DFT results

| Crystal | Symmetry | Case | Method | Result |
|---|---|---|---|---|
| ZnTa2N4 | Fd-3m | (100) slab, terminated by a half layer of Zn, with 2 N beneath | DFT-r2SCAN | outer atoms move out from slab middle (Zn) -0.63 Å |
| LaScPt2Si2 | P-3m1 | (10-10) slab, terminated by a half layer of LaSc, with PtSi beneath | DFT-r2SCAN | outer atoms move out from slab middle (Sc) -0.14 Å; outer atoms move out from slab middle (La) -0.43 Å |
| gamma''-NbNi3 | - | (112) slab, NbNi3-terminated, with NbNi3 beneath | DFT-r2SCAN | outer atoms move out from slab middle (Nb) -0.05 Å; outer atoms move out from slab middle (Ni) -0.05 Å |
| BiZnF6 | P-31c | (10-10) slab, ZnF2-terminated, with 2 F beneath | DFT-r2SCAN | outer atoms move out from slab middle (Zn) -0.83 Å; outer atoms move out from slab middle (F) 0.05 Å |